Calculated properties

1. tetragonal NbAu (space group No. 123): PBEsol+DMFT largest long-lived d-shell local moment in the paramagnetic state 0.158 μB, maximum instantaneous local moment of a d shell 1.762 μB, quasiparticle mass enhancement 1.133
2. tetragonal Sc4RhCo3 (space group No. 123): PBEsol+DMFT largest long-lived d-shell local moment in the paramagnetic state 0.218 μB, maximum instantaneous local moment of a d shell 1.419 μB, quasiparticle mass enhancement 1.463
3. rhombohedral Pd3AuSn2Sb6 (space group No. 148): PBEsol+DMFT largest long-lived d-shell local moment in the paramagnetic state 0.000 μB, maximum instantaneous local moment of a d shell 0.746 μB, quasiparticle mass enhancement 1.004
4. Ti2CoAl5 (space group P4/mmm): PBEsol+DMFT largest long-lived d-shell local moment in the paramagnetic state 0.487 μB, maximum instantaneous local moment of a d shell 1.648 μB, quasiparticle mass enhancement 1.446
5. orthorhombic FeMn (space group No. 51): PBEsol+DMFT largest long-lived d-shell local moment in the paramagnetic state 0.305 μB, maximum instantaneous local moment of a d shell 2.051 μB, quasiparticle mass enhancement 1.483
6. hexagonal Fe4PtNi (space group No. 191), -1% biaxial strain parallel to (0001): PBEsol+DMFT largest long-lived d-shell local moment in the paramagnetic state 1.635 μB, maximum instantaneous local moment of a d shell 2.284 μB
7. monoclinic Li2NiBr5 (space group No. 8), -1.6% biaxial strain parallel to (010): PBEsol+DMFT largest long-lived d-shell local moment in the paramagnetic state 0.332 μB, maximum instantaneous local moment of a d shell 1.188 μB, quasiparticle mass enhancement 1.677
8. rhombohedral HfTi2Cr2N5 (space group No. 160), R3m ordering, 30% unlike pairs: PBEsol+DMFT (remark: not the ground state) largest long-lived d-shell local moment in the paramagnetic state 2.370 μB, maximum instantaneous local moment of a d shell 2.736 μB
9. hexagonal CrCoGe (space group No. 189): PBEsol+DMFT largest long-lived d-shell local moment in the paramagnetic state 2.511 μB, maximum instantaneous local moment of a d shell 3.026 μB
10. rhombohedral V3Re3Sb2 (space group No. 155): PBEsol+DMFT largest long-lived d-shell local moment in the paramagnetic state 0.210 μB, maximum instantaneous local moment of a d shell 1.871 μB, quasiparticle mass enhancement 1.189
11. orthorhombic V2TiReS8 (space group No. 38): PBEsol+DMFT largest long-lived d-shell local moment in the paramagnetic state 0.264 μB, maximum instantaneous local moment of a d shell 1.783 μB, quasiparticle mass enhancement 1.158
12. hexagonal MoTe2 (space group No. 187): PBEsol+DMFT largest long-lived d-shell local moment in the paramagnetic state 0.054 μB, maximum instantaneous local moment of a d shell 1.787 μB
13. tetragonal MnNi4 (space group No. 87): PBEsol+DMFT largest long-lived d-shell local moment in the paramagnetic state 3.347 μB, maximum instantaneous local moment of a d shell 3.547 μB
14. monoclinic RhCo6 (space group No. 12): PBEsol+DMFT largest long-lived d-shell local moment in the paramagnetic state 0.857 μB, maximum instantaneous local moment of a d shell 1.666 μB, quasiparticle mass enhancement 2.361
15. hexagonal NiVSb2 (space group No. 194): PBEsol+DMFT largest long-lived d-shell local moment in the paramagnetic state 0.635 μB, maximum instantaneous local moment of a d shell 2.084 μB, quasiparticle mass enhancement 1.486
16. tetragonal MnCo5P (space group No. 123): PBEsol+DMFT largest long-lived d-shell local moment in the paramagnetic state 1.295 μB, maximum instantaneous local moment of a d shell 2.402 μB, quasiparticle mass enhancement 1.954